Calculated properties

Formula; Case; Method; Remark; Result
polycrystalline fcc Cu interconnect line with no liner; trench twice as deep as wide, 295 K, diffuse walls, grains as long as the conductor is wide; PBEsol + a Boltzmann-Landauer line model; "not checked against measurements; some of the line model's inputs missed their lab checks; the grain boundaries' resistance may not be converged; the grain boundaries' resistance may depend on the cell"; "resistance per unit length for a 8 nm wide trench 771 Ω/μm; resistance per unit length for a 10 nm wide trench 411 Ω/μm; resistance per unit length for a 15 nm wide trench 134 Ω/μm; resistance per unit length for a 20 nm wide trench 61.4 Ω/μm; resistance per unit length for a 50 nm wide trench 5.80 Ω/μm"
otherwise clean Si(001)-2×1 with an in-plane strain of −3.0%; "reaction SiH3* → SiH2* + H* (decomposition of an adsorbed fragment; the group's H moves to a surface Si atom that is three or more bonds from its site, and its Si atom bonds to a surface Si atom that is two bonds from its site) at the two atoms of one dimer (Si-SiH3 and Si-H), 2.22 nm² cell"; transition-state theory on r2SCAN+rVV10; "this method missed its lab check on barriers; a state with two lone dangling bonds may have a lower, spin-polarized form"; "log10 k (k in s⁻¹) at 400 °C 3.6; log10 k (k in s⁻¹) at 600 °C 5.4; log10 k (k in s⁻¹) at 800 °C 6.6; log10 k (k in s⁻¹) at 1000 °C 7.4"
SiH3 adsorbed on Si-terminated tetragonal MoSi2(112); 1.24 nm² cell; rev-vdW-DF2; "not checked against measurements; the surface itself rearranges"; E_f per adsorbate at 8.1 nm⁻² (average, referenced to SiH4(g) and H2(g)) -0.33 eV
two-atom system of uncharged As and Tc in free space; lowest electronic state found, relative to the separate atoms; scalar-relativistic PBE0; not checked against measurements; "pair potential V(r) at r = 0.3 Å 8908.1 eV; pair potential V(r) at r = 0.35 Å 5956.4 eV; pair potential V(r) at r = 0.4 Å 4137.2 eV; pair potential V(r) at r = 0.45 Å 2995.9 eV; pair potential V(r) at r = 0.5 Å 2171.4 eV; pair potential V(r) at r = 0.6 Å 1143.5 eV"
wurtzite Al0.67Sc0.33N with Ca on 8.33% of the cation sites and Si on 8.33% of the cation sites; stress-free, one quasi-random Al24Sc16Si4Ca4N48 cell, single domain; PBEsol; the same calculation in r2SCAN+rVV10 missed its lab check; "piezo coefficient d33 37.9 pm/V; piezo coefficient d31 -13.3 pm/V; piezo coefficient d15 -3.1 pm/V; effective piezoelectric coefficient d33,f of a clamped film along c 17.40 pm/V"
clean monoclinic HfO2(-111); ordered monolayer of the phosphonic acid C12H27O3P (R-PO(OH)2 → RPO3H* + H*, R = dodecyl, H* on a surface anion), 4.58 molecules per nm², 2 per cell; r2SCAN+rVV10 on rev-vdW-DF2 geometries; "not checked against measurements; a proton has passed between the heads, so the equation gives their average form"; energy of reaction per attached molecule starting from the unfunctionalised substrate and the gas (negative if downhill) -3.83 eV
scission of chemisorbed Ta(CH2) into adsorbed Ta and adsorbed CH2 on Si-terminated TaSi2(10-12); -; rev-vdW-DF2; the barrier may be too low, as DFT didn't follow the whole path; "Ta–C distance in the transition state, breaking bond 2.68 Å; magnitude of the TS imaginary frequency with the slab atoms held fixed 93 1/cm; Bader charge on the adsorbate in the transition state (net) -0.45 e; zero-point energy contribution to the forward activation barrier -0.04 eV"
w-AlN; pair made of Al-site Ge and N-site O, charge 0, atom: Ge with 3 N at 1.99 Å, part of the defect; r2SCAN; -; ground-state partial charge on germanium from Bader analysis 1.01 e